Computed values

NiCo$_2$GeSi$_2$ in P4mm; LDA (remark: doubtful: it includes the strain energy of another functional's geometry); formation energy -0.37 eV atom⁻¹
Ti$_4$Pt$_4$Sn$_3$Si in Pmm2; r2SCAN; formation energy -0.96 eV atom⁻¹
CdSbP in P3m1; RPA@r²SCAN (remark: doubtful: it includes the strain energy of another functional's geometry); formation energy 0.16 eV atom⁻¹
Ta$_2$VCo$_2$Cu in C2/m; r²SCAN+rVV10; formation energy -0.07 eV atom⁻¹
NaLaSnO$_4$ in P4/nmm; r2SCAN; formation energy -2.46 eV atom⁻¹
Ag$_2$Zn$_2$In$_2$TeSe$_5$ in P1; PBEsol; formation energy -0.42 eV atom⁻¹
V$_4$InGeN$_2$ in P-6m2; r2SCAN; formation energy -0.75 eV atom⁻¹
NbHf$_3$C$_4$ in Pmmm; vdW-DF2; formation energy -0.92 eV atom⁻¹